reaction Ru(cod)* → Ru(cyclo[CCH2CH2CHCHCH2CH2CH])* + H* on Ru(0001), cod: 1,5-cyclooctadiene; rev-vdW-DF2 (remark: this method puts whole depositions too far uphill); reaction energy (each species adsorbed separately) -0.49 eV
CFO* dissociation to CF* + O* at the (110) surface of molybdenum; RPBE//rev-vdW-DF2 (remark: not checked against measurements); reaction energy (each species adsorbed separately) -1.55 eV